Task: estimate the GGA-PBEsol result for the band of the O-H stretch of OH bonded to Si (the higher in wavenumber of 2 such; one mode per cell) at the reacting site after the step O-SiMe3* + Si2Cl6 → O-Si(SiCl3)Cl2* + SiMe3Cl (earlier: SiMe3(NMe2) binds at O-H and loses NMe2 as HNMe2; SiCl3 = trichlorosilyl) on α-cristobalite SiO2(101) with 4.9 single silanols per nm² (1.6 nm² cell) (remark: the product may have lower forms).
Answer: mean length of the stretching bonds 0.974 Å

Task: estimate the r2SCAN with a full core hole result for an O atom (neighbours Ga at 1.83 Å (which has 4 O), Zn at 2.03 Å (4 O), In at 2.10 Å (6 O)) in amorphous oxide with a metal composition of In:Ga:Zn = 1:3:6 (defect-free, melt-quenched sample 7, broadened by 1 eV, energy scale aligned to the experimental peak of ZnO) (remark: such values missed their lab check; a learned potential made the glass).
Answer: onset of the O K-edge absorption (where the cross-section reaches 0.25 Mb) 532.13 eV, centroid of the O K-edge absorption (over 528 to 548 eV) 538.32 eV, peak energy of the O K-edge absorption (1st of 3 peaks) 534.4 eV, peak energy of the O K-edge absorption (2nd of 3 peaks) 537.8 eV and peak energy of the O K-edge absorption (3rd of 3 peaks) 545.4 eV

Task: estimate the RPBE on r2SCAN geometries result for Co impurity in Pd2Si (palladium silicide) [P-62m] (rich limits from the elemental reference phases or the onset of spontaneous vacancy formation, neglecting secondary compound phases) (remark: the same calculation in r2SCAN missed its lab check; this route is in doubt).
Answer: equilibrium activation energy of diffusion by Pd vacancies, from its most stable site (Pd-rich) 3.25 eV and equilibrium activation energy of diffusion by Pd vacancies, from its most stable site (Si-rich) 1.80 eV

Q: What does rev-vdW-DF2 give for the surface reaction CH2CHC* → CHCHC* + H* over η2-CuAl(001) (Al/Cu termination, b < c < a setting)?
A: The C-H distance in the transition state (breaking bond) is 1.67 Å, the magnitude of the transition state's imaginary frequency (rigid slab) is 1031 cm-1, the net Bader charge on the adsorbate in the transition state is -2.22 e and the zero-point correction to the forward barrier is -0.17 eV.

Task: estimate the r2SCAN+rVV10 result for the reaction O-H* + GeCl4 → O-GeCl3* + HCl (first ligand exchange) on hydroxylated α-Al2O3(0001) (15.3 bridging OH nm⁻²) (cell area 1.37 nm²).
Answer: theoretical gap of the thin slab with its surface states (before the step) 4.97 eV and theoretical gap of the thin slab with its surface states (after the step, with any gaseous product gone) 3.32 eV

Q: What does a mean-field microkinetic model on optB88-vdW//rev-vdW-DF2 (worse than guessing on published processes) give for thermal ALD of NiAl on Al-terminated NiAl(100) from Ni(CH2CHCH2)Cp, then AlCl3, then H2 (doses: 10 Pa for 2 s then 100 Pa for 10 s then 100 Pa for 10 s, with 5 s purges) (remark: this model missed its lab check; growth from the precursor alone may be false; the precursor already loosens a ligand as it lands; the model has no sink for the precursor's carbon, so any that stays limits growth; self-limited growth, off the film's composition, with solid C favoured)?
A: The net Al growth per cycle (400 °C) is 0.14 atoms/nm² and the net Ni growth per cycle (400 °C) is 0.23 atoms/nm².

Task: estimate the r2SCAN on r2SCAN+rVV10 geometries result for a Zr atom (bonded to 4 N, and to 2 O of the surface) of intact adsorbed Zr(NEtMe)4 on pristine (-111) facet of m-ZrO2 (θ = 0.75 nm⁻²).
Answer: Bader charge of Zr (ground state) 2.48 e, Bader charge of Zr (with the core hole, counting its charge) 2.42 e and adsorbate's gain of Bader electrons with the core hole (which overstates the charge transfer) 0.29

Task: estimate the r2SCAN+rVV10 result for t-ZrO2:Tb (P42/nmc) with 18.8% Tb on the cation sublattice and 4.69% charge-compensating V_O on the O sublattice (stress-free, Zr26Tb6O61 SQS supercell, one configuration) (remark: not checked against measurements; the tetragonal cell is distorted, and is tetragonal only on average; nearer to cubic than to tetragonal).
Answer: mean optical permittivity 4.90

Q: What does r2SCAN on r2SCAN+rVV10 geometries give for an N atom (bonded to 2 C and Hf; one of 2 alike) of intact adsorbed Hf(NMe2)4 on hydroxylated (001) face of monoclinic-phase HfO2 bearing 7.6 bridging OH groups per square nanometer (θ = 0.95 nm⁻²) (remark: at best metastable, as a reacted form is lower)?
A: The Bader charge of N (ground state) is -1.30 e, the Bader charge of N (with the core hole, counting its charge) is -1.20 e, the adsorbate's gain of Bader electrons with the core hole (which overstates the charge transfer) is 0.16 and the range of the initial-state N 1s shifts over the like atoms (highest less lowest) is 0.09 eV.

Task: estimate the LAK on r2SCAN geometries result for an O atom (bonded to 3 In and 1 Zn; 2.87 Å from the defect) at an O vacancy (charge +2; the missing O was bonded to 4 In; nearest metals In at 2.3 Å, In at 2.4 Å, In at 2.5 Å, In at 2.8 Å and Zn at 3.4 Å) in In-Zn-O in the amorphous phase (In:Zn at. ratio 2:1) (remark: such values missed their lab check; a learned potential made the glass).
Answer: quadrupole coupling C_Q of ¹⁷O -3.36 MHz

Q: What does PBEsol on HSE06 geometries give for an Al–Ge defect pair (Al_Y–Ge_Y) in cubic yttrium(III) oxide [Ia-3] (0 charge state, spin-1/2, at Y sites with 6 and 6 O neighbors at average distances of 2.28 and 2.28 Å respectively, near-C1 symmetry) (remark: this charge is never the stable one)?
A: The net spin on all the Al atoms is 0.00 electrons, the net spin on all the Ge atoms is 0.44 electrons, the net spin on all the O atoms is 0.51 electrons and the net spin on all the Y atoms is 0.05 electrons.

Q: What does HSE06 on r2SCAN geometries give for an In atom (bonded to 6 O and 1 H; to 6 O without the defect; 2.06 Å from the defect) at an O vacancy holding one H (charge +1; as H on metal; the missing O was bonded to 3 In and 1 Ga; nearest metals In at 2.3 Å, In at 2.4 Å, Ga at 2.4 Å, In at 2.5 Å and Ga at 2.8 Å) in amorphous oxide with a metal composition of In:Ga:Zn = 2:3:1 (remark: such values missed their lab check, which had only other elements; a learned potential made the glass)?
A: The quadrupole coupling C_Q of ¹¹⁵In is -189 MHz.

Task: estimate the r²SCAN result for an interstitial P atom in MoSi2 (molybdenum disilicide) [I4/mmm] (most stable position, P coordination: 4 Si + 4 Mo).
Answer: shortest P-Si distance 2.18 Å, shortest P-Mo distance 2.51 Å and distance of P from the nearest ideal Si site 1.73 Å

Q: What does r²SCAN give for Cu substituting for Si at the C core of a 90° Shockley partial in SiC (silicon carbide) [F-43m] (Burgers vector 1/6⟨112⟩, line along ⟨110⟩, glide plane (111), core structure: glide set, with the double-period reconstruction, one defect per 12.3 Å of line) (remark: this method missed its lab check in Si)?
A: The binding energy to the dislocation (positive if they attract, charge 0) is 1.62 eV, the binding energy to the dislocation (positive if they attract, charge +1) is 1.82 eV and the binding energy to the dislocation (positive if they attract, charge -1) is 1.77 eV.

Task: estimate the DD-PBE0 on HSE06 geometries result for Au on the Ga site in zinc-blende gallium(III) phosphide (charge -1, spin 1/2, about Cs symmetry, nucleus: Ga with 4 P at 2.35 to 2.38 Å, 5.87 Å from the atom with the most spin, mean of 2 alike).
Answer: net spin on the atom (in its Voronoi cell) 0.018 electrons

Q: What does RPBE + harmonic transition-state theory give for migration of the Cl interstitial in Fe (iron) [Im-3m] (ferromagnetic phase, in Cl2 at P = 1 bar, infinite-dilution behavior and no compound precipitation assumed) (remark: not checked against measurements; the small cell strains the interstitial, raising its energy; the small cell strains the saddle, raising its energy)?
A: The log10 of the permeability in atoms/(m s) (100 °C) is -50.1, the log10 of the permeability in atoms/(m s) (400 °C) is -19.9 and the log10 of the permeability in atoms/(m s) (800 °C) is -5.9.